Simulation summary

tetragonal N5 Nb2 Ta2 Ti1 (I4/mmm, #139), neutral nitrogen vacancy (VN) (next to 2 Ta and 4 Ti), 50-atom cell, from the pure elements | r²SCAN (remark: doubtful: it includes the strain energy of another functional's geometry) | formation energy: 2.4 eV
rhombohedral ordered LiTa0.5Nb0.5O3 (R3, #146), neutral antisite tantalum on the lithium sublattice (TaLi) (site 1 of 2), 40-atom cell, from the pure elements | DFT-LDA (remark: doubtful: it includes the strain energy of another functional's geometry) | formation energy: 2.7 eV